DFT results

Within optB88-vdW on rev-vdW-DF2 geometries, an ordered monolayer of the silanetriol C8H20O3Si (O-H* + R-Si(OH)3 → O-Si(OH)2R* + H2O, R = octyl) on hydroxylated α-Al$_{2}$O$_{3}$(0001) slab with 15.3 bridging OH per nm² of surface (5.11 molecules per nm², 1 per cell) (remark: this kind of calculation missed its lab check; such changes were mostly too negative; the silanes aren't cross-linked) is found to have a change in work function on coating (the step in the vacuum level, with no band bending) of 0.98 eV.